Task: estimate the DFT-HSE06 result for Ca4TiSiO8 (Cmmm) (remark: doubtful: the cell and its end members may not have kept one structure).
Answer: energy of mixing from Ca2SiO4 and Ca2TiO4 in the I4/mmm structure -18.92 meV/atom